Simulation summary

## process TiH2F(g) + e⁻ → TiHF(g) + H⁺(g) + 2e⁻
CCSD(T)//ωB97X-D3(BJ) results
remark: not checked against measurements
thermodynamic threshold (T = 0 K): 16.39 eV

## gas-phase dissociative ionization e⁻ + iPrCpH → iPrCp + H⁺ + 2 e⁻, parent molecule: 1-isopropylcyclopentadiene
B2GP-PLYP-D3(BJ)//ωB97X-D3(BJ) results
remark: this method's mean absolute error is over its lab check's limit
thermodynamic threshold (T = 0 K): 16.94 eV

## process BiCl2(g) + e⁻ → BiCl(g) + Cl⁺(g) + 2e⁻
CCSD(T)//ωB97X-D3(BJ) results
remark: not checked against measurements
thermodynamic threshold (T = 0 K): 15.55 eV

## gas-phase dissociative ionization e⁻ + GeCl2(OMe) → GeCl2 + OCH3⁺ (rearranged) + 2 e⁻
B2GP-PLYP-D3(BJ)//ωB97X-D3(BJ) results
remark: not checked against measurements
thermodynamic threshold (T = 0 K): 8.92 eV

## gas-phase dissociative ionization e⁻ + Ru(CO)4(SMe2) → Ru(CO)3(SMe2) + CO⁺ + 2 e⁻
PBE0-D3(BJ)//ωB97X-D3(BJ) results
remark: not checked against measurements
thermodynamic threshold (T = 0 K): 15.28 eV

## gas-phase ion-pair formation e⁻ + Ti(NEt2)2 → Ti(NEt2)⁻ + NEt2⁺ (rearranged) + e⁻
PBE0-D3(BJ)//ωB97X-D3(BJ) results
remark: not checked against measurements
thermodynamic threshold (T = 0 K): 8.07 eV

## the gas-phase ion-pair formation e⁻ + CoCl2(NHMe2) → CoCl2⁻ + HNMe2⁺ + e⁻
ωB97M-V//ωB97X-D3(BJ) results
remark: not checked against measurements
thermodynamic threshold (T = 0 K): 6.95 eV

## process GeClBr(g) + e⁻ → GeCl(g) + Br⁺(g) + 2e⁻
r²SCAN-D4//ωB97X-D3(BJ) results
remark: not checked against measurements
thermodynamic threshold (T = 0 K): 15.37 eV